Compound	Symmetry	Case	Theory	Remark	Result	experimental value
Au2InSn	Pmmn	(100) surface, 8.5 Å film	DFT-r2SCAN	-	surface energy per unit area 0.8 J m⁻²	-
PdAuAgCu	P4mm	-	DFT-PBEsol	-	density of states N(E) averaged over approximately EF ± 0.2 eV 0.319 states/eV per atom; mean carrier speed at the Fermi energy 8.520 10⁵ m/s	-
monoclinic zirconia	No. 14	(110) face, 3.6 Å thick layer	DFT-PBEsol	-	electron affinity (EA) 2.7 eV	ZrO2 (phase not stated): electron affinity 2.5 eV
rhombohedral Ba3FeRuO8	No. 160	-	CHGNet 0.3.0 (machine-learned potential)	doubtful: the cell and its end members may not have kept one structure	mixing enthalpy with respect to R-3m Ba3Fe2O8 and R-3m Ba3Ru2O8 -81.32 meV atom⁻¹	-
Z phase (NbCrN)	-	In_Cr, substituted fraction x = 1/8	DFT-r2SCAN	-	energy of substitution 2.4 eV	-
monoclinic Sn3GeC4	No. 8	-	PET-OMat-S (machine-learned potential)	-	mixing enthalpy with respect to Cmmm GeC and Cmmm SnC 23.31 meV atom⁻¹	-
tetragonal LuFeNO	No. 123	-	PBEsol+SOC	-	total magnetic moment per atom 0.9 Bohr magnetons per atom	-
monoclinic VNi5	No. 12	-	N12	doubtful: it includes the strain energy of another functional's geometry	formation energy per atom -0.2 eV atom⁻¹	-
orthorhombic calcium thiosilicate (Ca2SiS4)	No. 70	(001) face, 11.2 Å thick layer	GW (G₀W₀@PBEsol)	-	calculated min. direct gap 4.820 eV	-
orthorhombic Zn2TaN3	No. 36	(100) face, 9.7 Å thick layer	DFT-r2SCAN	-	surface energy per unit area 1.1 J m⁻²	-
orthorhombic LaCeCuO4	No. 63	-	MACE-MPA-0 (machine-learned potential)	-	Debye temperature from elastic wave velocities 394.7 K	-
monoclinic Rb2Se5	No. 12	(010) face, 8.5 Å thick layer	DFT-PBEsol	-	VBM depth below vacuum 4.3 eV	-